Cs2TlI5 in I4mm by HSE06 => calculated E$_{g}$ (direct) 1.42 eV, calculated E$_{gap}$ with SO coupling 1.07 eV, calculated direct gap E$_{g}$,dir with spin-orbit coupling included 1.15 eV
Y$_{2}$Pd$_{4}$Pt$_{2}$B in P4/mmm, no. 123 by r2SCAN => d$_{NN}$(Pt–B) 2.08 angstrom, d$_{NN}$(Pd–B) 2.14 angstrom, d$_{NN}$(Y–Pd) 2.88 angstrom